Computed values

Calculations on an O atom (bonded to 3 In and 1 Ga; 3.70 Å from the defect) at interstitial H (charge -1; as a hydroxyl; nearest metals In at 2.6 Å, In at 2.6 Å, In at 2.6 Å, Ga at 2.8 Å and In at 2.9 Å) in amorphous In-Ga-O with In:Ga = 2:1 with r2SCAN (remark: such values missed their lab check; a learned potential made the glass; it may ionize in a larger cell; metals trap two of the electrons, and in HSE06 such forms are almost never as stable as charge +1) yield a quadrupole coupling C_Q of ¹⁷O of 2.75 MHz and a field-gradient asymmetry η of 0.52.
With r2SCAN, we obtain for an O atom (bonded to 2 In, 1 Ga and 1 Zn; 2.70 Å from the defect) at an O vacancy with one H 2.4 Å away (charge -1; as H on metal; the missing O was bonded to 2 Ga and 1 Zn; the metals nearest to the vacant site are Zn at 1.4 Å, Ga at 1.4 Å, Ga at 2.0 Å, Zn at 3.4 Å and Zn at 3.7 Å) in a-InGaZnO4 model prepared by cooling at 3 K/ps (remark: such values missed their lab check; a learned potential made the glass; it may ionize in a larger cell; metals trap two of the electrons, and in HSE06 such forms are almost never as stable as charge +1) a quadrupole coupling C_Q of ¹⁷O of 2.51 MHz and a field-gradient asymmetry η of 0.67.
With LAK on r²SCAN geometries, we obtain for an O atom (bonded to 1 In and 2 Ga; 2.81 Å from the defect) at an O vacancy (charge 0; the missing O was bonded to 2 Ga and 1 Zn; nearest metals Zn at 1.6 Å, Ga at 1.7 Å, Ga at 2.3 Å, Ga at 2.8 Å and Zn at 3.7 Å) in In-Ga-Zn oxide (amorphous, 1:2:1 metal atomic ratio) (remark: such values missed their lab check; a learned potential made the glass) a quadrupole coupling C_Q of ¹⁷O of 5.83 MHz.
Calculations on an O atom (bonded to 2 In and 2 Zn; 2.66 Å from the defect) at an O vacancy holding two H (charge 0; as two H on metals; the missing O was bonded to 3 In and 1 Zn; nearest metals In at 2.0 Å, Zn at 2.3 Å, In at 2.5 Å, In at 2.5 Å and Zn at 2.6 Å) in amorphous In-Ga-Zn oxide (In:Ga:Zn = 2:1:3) with HSE06 on r²SCAN geometries (remark: such values missed their lab check; a learned potential made the glass) yield a quadrupole coupling C_Q of ¹⁷O of 1.41 MHz.
Calculations on an O atom (bonded to 3 In and 1 Zn; 3.27 Å from the defect) at interstitial H (charge -1; as a hydroxyl; nearest metals Zn at 2.5 Å, Zn at 2.6 Å, In at 2.7 Å, In at 2.8 Å and In at 2.9 Å) in amorphous In-Zn-O with In:Zn = 2:1 with HSE06 on r²SCAN geometries (remark: such values missed their lab check; a learned potential made the glass; metals trap two of the electrons, and in HSE06 such forms are almost never as stable as charge +1; includes a lasting rearrangement of the glass; the sign means little, as η is near 1) yield a quadrupole coupling C_Q of ¹⁷O of 1.79 MHz.
With r2SCAN, we obtain for an O atom (bonded to 1 Ga and 3 Zn; 3.27 Å from the defect) at interstitial H (charge -1; as H on metal; nearest metals Zn at 1.6 Å, Zn at 1.7 Å, Ga at 2.5 Å, Zn at 2.9 Å and Zn at 2.9 Å) in amorphous Ga-Zn-O with Ga:Zn = 1:2 (remark: such values missed their lab check; a learned potential made the glass; usually not the lowest form at this charge; includes a lasting rearrangement of the glass; the sign means little, as η is near 1) a quadrupole coupling C_Q of ¹⁷O of 2.04 MHz and a field-gradient asymmetry η of 0.90.
Calculations on an O atom (bonded to 1 Ga and 3 Zn; 3.23 Å from the defect) at an O vacancy holding two H (charge 0; as two H on metals; the missing O was bonded to 1 Ga and 3 Zn; nearest metals Ga at 1.6 Å, Zn at 2.1 Å, Zn at 2.2 Å, Zn at 3.0 Å and Zn at 3.5 Å) in amorphous Ga-Zn-O with Ga:Zn = 1:5 with HSE06 on r²SCAN geometries (remark: such values missed their lab check; a learned potential made the glass; includes a lasting rearrangement of the glass) yield a quadrupole coupling C_Q of ¹⁷O of 1.63 MHz.
With r2SCAN, we obtain for an O atom (bonded to 1 In and 2 Ga at 1.86 to 2.04 Å) in amorphous In-Ga-O with In:Ga = 1:5 (non-defective cell, melt-quench realization 7) (remark: such values missed their lab check; a learned potential made the glass) a quadrupole coupling C_Q of ¹⁷O of 5.17 MHz and a field-gradient asymmetry η of 0.33.
Calculations on an O atom (neighbours Ga at 1.86 Å (which has 4 O), Zn at 1.91 Å (4 O), Zn at 2.00 Å (4 O), Zn at 2.14 Å (5 O); 3.31 Å from the defect) at an O vacancy with one H 3.7 Å away (charge -1; as H on metal; the missing O was bonded to 1 Ga and 3 Zn; the metals nearest to the vacant site are Ga at 1.3 Å, Ga at 1.7 Å, Zn at 2.3 Å, Zn at 3.3 Å and Zn at 3.4 Å) in In-Ga-Zn oxide (amorphous, 1:3:6 metal atomic ratio) with HSE06 on r²SCAN geometries (remark: such values missed their lab check; a learned potential made the glass; metals trap two of the electrons, and in HSE06 such forms are almost never as stable as charge +1) yield a quadrupole coupling C_Q of ¹⁷O of 2.19 MHz and a field-gradient asymmetry η of 0.69.
With HSE06 on r²SCAN geometries, we obtain for an O atom (bonded to 4 In; 2.63 Å from the defect) at an O vacancy holding one H (charge -1; as H on metal; the missing O was bonded to 4 In; nearest metals In at 1.9 Å, In at 2.2 Å, In at 2.4 Å, In at 2.4 Å and In at 3.4 Å) in glassy In2O3 (remark: such values missed their lab check; a learned potential made the glass; it may ionize in a larger cell; metals trap two of the electrons, and in HSE06 such forms are almost never as stable as charge +1; includes a lasting rearrangement of the glass) a quadrupole coupling C_Q of ¹⁷O of -1.44 MHz.
Calculations on an O atom (of a hydroxyl; neighbours Zn at 2.00 Å (which has 5 O), Zn at 2.03 Å (4 O), Zn at 2.04 Å (3 O); H at 0.996 Å; 1.0 Å from the defect) at interstitial H (charge -1; as a hydroxyl; nearest metals Zn at 2.2 Å, Ga at 2.5 Å, Zn at 2.5 Å, Zn at 2.7 Å and Ga at 3.0 Å) in amorphous Ga-Zn-O with Ga:Zn = 1:1 with LAK on r²SCAN geometries (remark: such values missed their lab check; a learned potential made the glass; metals trap two of the electrons) yield a quadrupole coupling C_Q of ¹⁷O of -4.12 MHz and a field-gradient asymmetry η of 0.76.
Calculations on an O atom (bonded to 3 In; 2.94 Å from the defect) at an O vacancy (charge +2; the missing O was bonded to 4 In; nearest metals In at 2.4 Å, In at 2.4 Å, In at 2.6 Å, In at 2.7 Å and Ga at 3.3 Å) in amorphous In-Ga-Zn oxide (In:Ga:Zn = 3:2:1) with HSE06 on r²SCAN geometries (remark: such values missed their lab check; a learned potential made the glass; includes a lasting rearrangement of the glass) yield a quadrupole coupling C_Q of ¹⁷O of 5.88 MHz.
Calculations on an O atom (bonded to 4 Zn; 3.48 Å from the defect) at an O vacancy holding one H (charge +1; as H on metal; the missing O was bonded to 4 Zn; nearest metals Zn at 1.9 Å, Zn at 2.0 Å, Zn at 2.1 Å, Zn at 3.1 Å and Zn at 3.1 Å) in amorphous In-Zn-O with In:Zn = 1:5 with LAK on r²SCAN geometries (remark: such values missed their lab check; a learned potential made the glass) yield a quadrupole coupling C_Q of ¹⁷O of 1.47 MHz.
With LAK on r²SCAN geometries, we obtain for an O atom (bonded to 3 In and 1 Zn; 3.82 Å from the defect) at an O vacancy (charge 0; the missing O was bonded to 3 In and 1 Zn; nearest metals In at 1.7 Å, Zn at 1.8 Å, In at 2.1 Å, In at 2.6 Å and Zn at 3.5 Å) in amorphous In-Ga-Zn oxide (In:Ga:Zn = 2:1:2) (remark: such values missed their lab check; a learned potential made the glass) a quadrupole coupling C_Q of ¹⁷O of 1.93 MHz.
With LAK on r²SCAN geometries, we obtain for an O atom (bonded to 3 Ga; 1.74 Å from the defect) at interstitial H (charge +1; as a hydroxyl; nearest metals Zn at 2.4 Å, Ga at 2.5 Å, Ga at 2.8 Å, Ga at 2.8 Å and Ga at 2.9 Å) in amorphous Ga-Zn-O with Ga:Zn = 2:1 (remark: such values missed their lab check; a learned potential made the glass; includes a lasting rearrangement of the glass) a quadrupole coupling C_Q of ¹⁷O of 3.92 MHz.
Calculations on an O atom (bonded to 4 In at 2.10 to 2.41 Å) in amorphous In-Zn-O with In:Zn = 5:1 (non-defective cell, melt-quench realization 7) with HSE06 on r²SCAN geometries (remark: such values missed their lab check; a learned potential made the glass; the sign means little, as η is near 1) yield a quadrupole coupling C_Q of ¹⁷O of 3.35 MHz.